Computed values

Bi$_4$Te$_3$ (space group R$\bar{3}$m, #166) | r2SCAN+rVV10, with independent particles | extinction coefficient κ of the film at a wavelength of 193 nm 1.10 | 193 nm refractive index (RI) of the film 1.24
CaMgHg (space group Pnma, #62) | r2SCAN, with independent particles | extinction coefficient κ of the film at a wavelength of 193 nm 1.52 | 193 nm refractive index (RI) of the film 0.77
LuVO$_3$ (space group Pnma, #62) | r2SCAN+U with the gap of HSE06, with independent particles | extinction coefficient κ of the film at a wavelength of 193 nm 0.38 | 193 nm refractive index (RI) of the film 2.48
Pd8Au2Ge (space group P4/mmm) | r2SCAN, with independent particles | extinction coefficient κ of the film at a wavelength of 193 nm 1.53 | 193 nm refractive index (RI) of the film 1.18